First-principles data

Task: estimate the ωB97X-D3(BJ) result for the transition state of the gas-phase silylation Co(acac)2 + SiH4 → Co(SiH3)(acac) + Hacac (quartet path; Hacac: acetylacetone (enol), acac: acetylacetonate).
Answer: imag. freq. (abs. value) 1214 cm^-1, cobalt–hydrogen interatomic distance for the additional bond joining the reactants 1.85 angstrom, Mayer bond index of the additional Co–H bond joining the two reactants 0.19, net Hirshfeld charge on the first reactant moiety 0.06 e and integrated spin density on the atoms of reactant 1 2.91

Task: estimate the ωB97X-D3(BJ) result for the transition state for the gas-phase protolysis reaction SiH₃CH₃ + HCl → SiH₃Cl + CH₄ (on the S = 0 spin surface).
Answer: imag. freq. (abs. value) 592 cm^-1, silicon–hydrogen interatomic distance for the additional bond joining the reactants 1.80 angstrom, Mayer bond index of the additional Si–H bond joining the two reactants 0.18 and net Hirshfeld charge on the first reactant moiety 0.27 e

Task: estimate the ωB97X-D3(BJ) result for the gas-phase ligand-exchange TS for RhCl(CO)₂ + SiH₂I₂ → RhI(CO)₂ + SiH₂ClI (on the S = 0 spin surface).
Answer: imag. freq. (abs. value) 77 cm^-1 and net Hirshfeld charge on the first reactant moiety 0.07 e

Task: estimate the ωB97X-D3(BJ) result for the transition state of the gas-phase silylation MoO2Cl2 + SiH4 → MoO2(SiH3)Cl + HCl (singlet path).
Answer: imag. freq. (abs. value) 602 cm^-1, molybdenum–hydrogen interatomic distance for the additional bond joining the reactants 2.04 angstrom, Mayer bond index of the additional Mo–H bond joining the two reactants 0.18 and net Hirshfeld charge on the first reactant moiety -0.10 e

Task: estimate the ωB97X-D3(BJ) result for the gas-phase ligand-exchange TS for MoO₂Cl₂ + Al(C₂H₅)₃ → MoO₂(C₂H₅)Cl + Al(C₂H₅)₂Cl (on the S = 0 spin surface).
Answer: imag. freq. (abs. value) 73 cm^-1, oxygen–aluminum interatomic distance for the additional bond joining the reactants 2.02 angstrom, Mayer bond index of the additional O–Al bond joining the two reactants 0.34 and net Hirshfeld charge on the first reactant moiety 0.21 e

Task: estimate the ωB97X-D3(BJ) result for the transition state for the gas-phase silylation reaction SiH(CH₃)₃ + SiH₄ → CH₃SiH(CH₃)SiH₃ + CH₄ (on the S = 0 spin surface).
Answer: imag. freq. (abs. value) 1231 cm^-1, silicon–hydrogen interatomic distance for the additional bond joining the reactants 1.68 angstrom, Mayer bond index of the additional Si–H bond joining the two reactants 0.30 and net Hirshfeld charge on the first reactant moiety 0.18 e

Task: estimate the ωB97X-D3(BJ) result for the gas-phase abstraction TS connecting the reactants MoO₂Br₂ + CH₃ to the products MoO₂Br + CH₃Br (doublet reaction channel).
Answer: imag. freq. (abs. value) 543 cm^-1, molybdenum–carbon interatomic distance for the additional bond joining the reactants 3.76 angstrom, Mayer bond index of the additional Mo–C bond joining the two reactants 0.14, net Hirshfeld charge on the first reactant moiety -0.10 e and integrated spin density on the atoms of reactant 1 0.41

Q: What does ωB97X-D3(BJ) give for the transition state for the protolysis reaction TaCl₅ + CH₃CH(CH₃)OH → Ta(CH₃CH(CH₃)O)Cl₄ + HCl in the gas phase (on the S = 0 spin surface)?
A: The imag. freq. (abs. value) is 694 cm^-1 and the net Hirshfeld charge on the first reactant moiety is -0.07 e.

Q: What does ωB97X-D3(BJ) give for the transition state of the gas-phase oxidative addition Ru(CH2CHCHCH2)(CO)2 + HCl → RuH(CH2CHCHCH2)Cl(CO)2 (singlet path)?
A: The imag. freq. (abs. value) is 723 cm^-1 and the net Hirshfeld charge on the first reactant moiety is 0.18 e.

Q: What does ωB97X-D3(BJ) give for the transition state for the gas-phase silylation reaction SnCl₄ + SiH₂Cl₂ → Sn(SiHCl₂)Cl₃ + HCl (on the S = 0 spin surface)?
A: The imag. freq. (abs. value) is 1314 cm^-1, the tin–hydrogen interatomic distance for the additional bond joining the reactants is 1.99 angstrom, the Mayer bond index of the additional Sn–H bond joining the two reactants is 0.20 and the net Hirshfeld charge on the first reactant moiety is -0.11 e.

Task: estimate the ωB97X-D3(BJ) result for the transition state for the gas-phase protolysis reaction SiH₂I₂ + CH₃OH → SiHI₂OCH₃ + H₂ (on the S = 0 spin surface).
Answer: imag. freq. (abs. value) 1350 cm^-1, silicon–hydrogen interatomic distance for the additional bond joining the reactants 1.88 angstrom, Mayer bond index of the additional Si–H bond joining the two reactants 0.18 and net Hirshfeld charge on the first reactant moiety -0.16 e

Q: What does ωB97X-D3(BJ) give for the transition state of the gas-phase ligand exchange MoO2F2 + Zn(C2H5)2 → MoO2(C2H5)F + Zn(C2H5)F (singlet path)?
A: The imag. freq. (abs. value) is 82 cm^-1 and the net Hirshfeld charge on the first reactant moiety is -0.02 e.